First-principles data

r2SCAN on HSE06 geometries predicts that a phosphorus substitutional on nitrogen next to a calcium substitutional on gallium in wurtzite gallium nitride (charge 0, spin 1/2, about C3v symmetry, nucleus: Ca with 4 N at 2.18 to 2.58 Å and 1 P at 2.61 Å, part of the defect, 2.61 Å from the atom with the most spin) has a calcium-43 NQCC of -6.87 MHz and a Voronoi spin population of the atom of 0.082 electrons.